First-principles data

PBEsol gives the (010) surface of Sc3NiZn2 (Cmmm) (6.9 Å film) a work function of 3.99 eV.
PBEsol predicts that the Ni$_5$Cu(110) surface (No. 123) (3.5 Å thick film) has a work function of 5.09 eV.